Computed values

According to DFT (r2SCAN), Sc4WRu5 [P4/mmm] has a Sc 3d PDOS per atom integrated over occupied states of 1.8, a normalized first moment of the occupied Sc 3d projected density of states about EF of -1.95 eV, a W 5d PDOS per atom integrated over occupied states of 4.7, a normalized first moment of the occupied W 5d projected density of states about EF of -3.76 eV, a Ru 4d PDOS per atom integrated over occupied states of 7.5 and a normalized first moment of the occupied Ru 4d projected density of states about EF of -2.18 eV. According to DFT (r2SCAN), Ca2SnN2 [Cmce] has a Sn 5s PDOS per atom integrated over occupied states of 1.3, a normalized first moment of the occupied Sn 5s projected density of states about EF of -8.06 eV, a Sn 5p PDOS per atom integrated over occupied states of 2.1, a normalized first moment of the occupied Sn 5p projected density of states about EF of -3.48 eV, a N 2p PDOS per atom integrated over occupied states of 4.6 and a normalized first moment of the occupied N 2p projected density of states about EF of -2.22 eV. At the DFT (r2SCAN) level, Sr2Zn [I4/mmm] shows a Zn 3d PDOS per atom integrated over occupied states of 10 and a normalized first moment of the occupied Zn 3d projected density of states about EF of -7.09 eV. According to DFT (r2SCAN), Li3ScCd4 [P4/mmm] has a Sc 3d PDOS per atom integrated over occupied states of 2.2, a normalized first moment of the occupied Sc 3d projected density of states about EF of -1.19 eV, a Cd 4d PDOS per atom integrated over occupied states of 10 and a normalized first moment of the occupied Cd 4d projected density of states about EF of -9.01 eV. At the DFT (r2SCAN) level, Zr2AgGa3 [Cm] shows a Ga 4p PDOS per atom integrated over occupied states of 2.4 and a normalized first moment of the occupied Ga 4p projected density of states about EF of -3.24 eV. According to r2SCAN+rVV10, LiTlY2Cl8 [P2/m] has a Tl 6s PDOS per atom integrated over occupied states of 2.0, a VBM-referenced center of mass of the occupied Tl 6s partial DOS of -2.88 eV, a Tl 6p PDOS per atom integrated over occupied states of 0.8, an Y 4d PDOS per atom integrated over occupied states of 1.5, a Cl 3p PDOS per atom integrated over occupied states of 5.5 and a VBM-referenced center of mass of the occupied Cl 3p partial DOS of -2.59 eV. At the DFT (r2SCAN) level, Tl2PaF7 [C2/c] shows a Tl 6s PDOS per atom integrated over occupied states of 1.9, a VBM-referenced center of mass of the occupied Tl 6s partial DOS of -1.38 eV, a Tl 6p PDOS per atom integrated over occupied states of 0.4, a VBM-referenced center of mass of the occupied Tl 6p partial DOS of -3.04 eV, a Pa 6d PDOS per atom integrated over occupied states of 1.3 and a VBM-referenced center of mass of the occupied Pa 6d partial DOS of -4.07 eV. At the DFT (r2SCAN) level, PbPtF6 [R-3m] shows a F 2p PDOS per atom integrated over occupied states of 5.5 and a VBM-referenced center of mass of the occupied F 2p partial DOS of -3.62 eV.